{"formula": "Ba3MgCd5As6", "sg": "P31m", "xc": "HSE06 hybrid DFT", "min[E_CB2(k) − E_CB1(k)] for k near the CBM (HSE06, up to 5 eV) [eV]": 0.25, "averaged effective mass of the heavier carrier type with the HSE06 hybrid functional [mₑ]": 0.33, "directional contrast between electrons and holes in HSE06": 1.4}